Within DD-PBE0 on HSE06 geometries, a Ga_N center in wurtzite GaN (#186) (charge +1, spin 3/2, about C3v symmetry, nucleus: N with 4 Ga at 1.92 to 1.95 Å, 3.23 Å from the atom with the most spin, mean of 3 alike) is found to have a ¹⁴N isotropic hyperfine coupling constant of 5.49 MHz, a dipolar hyperfine coupling T of ¹⁴N (A∥ = A_iso + 2T) of 1.40 MHz, a CQ(¹⁴N) of 0.58 MHz and a net unpaired spin inside the atomic Voronoi polyhedron of 0.082 electrons.
Fe on Si's site in beta-Si3N4 (P63/m) (charge -2, spin 2, about Cs symmetry, nucleus: N with 2 Si at 1.64 to 1.65 Å and 1 Fe at 1.95 Å, 1.95 Å from the atom with the most spin, mean of 2 alike) was studied in PBEsol on HSE06 geometries, where its ¹⁴N isotropic hyperfine coupling constant equals 1.53 MHz, its dipolar hyperfine coupling T of ¹⁴N (A∥ = A_iso + 2T) equals -0.66 MHz, its CQ(¹⁴N) equals 0.80 MHz and its net unpaired spin inside the atomic Voronoi polyhedron equals 0.102 electrons.
Within DD-PBE0 on HSE06 geometries, a V_Si center in sinoite (Si2N2O) (charge -3, spin 1/2, about C1 symmetry, nucleus: N with 2 Si at 1.63 Å, 3.0 Å from the atom with the most spin) is found to have a ¹⁴N isotropic hyperfine coupling constant of 10.4 MHz, a dipolar hyperfine coupling T of ¹⁴N (A∥ = A_iso + 2T) of 1.54 MHz, a CQ(¹⁴N) of -1.02 MHz and a net unpaired spin inside the atomic Voronoi polyhedron of 0.030 electrons.
Within hybrid DFT (HSE06), B on Al's site next to a vacancy of Al in wurtzite AlN (P63mc) (charge -2, spin 1/2, about C1 symmetry, nucleus: N with 4 Al at 1.88 to 1.90 Å, 2.91 Å from the atom with the most spin) is found to have a ¹⁴N isotropic hyperfine coupling constant of 2.64 MHz, a dipolar hyperfine coupling T of ¹⁴N (A∥ = A_iso + 2T) of 1.40 MHz, a CQ(¹⁴N) of -0.07 MHz, a net unpaired spin inside the atomic Voronoi polyhedron of 0.022 electrons, an integrated s spin density inside the atomic PAW sphere of 0.001 electrons and an integrated p spin density inside the atomic PAW sphere of 0.016 electrons.
Within PBEsol on HSE06 geometries, a V_B center in h-BN (#194) (at the measured lattice, charge -2, spin 1/2, about Cs symmetry, nucleus: N with 3 B at 1.44 to 1.49 Å, 2.47 Å from the atom with the most spin, mean of 2 alike) is found to have a ¹⁴N isotropic hyperfine coupling constant of 8.65 MHz, a dipolar hyperfine coupling T of ¹⁴N (A∥ = A_iso + 2T) of 1.40 MHz, a CQ(¹⁴N) of 0.05 MHz and a net unpaired spin inside the atomic Voronoi polyhedron of 0.023 electrons.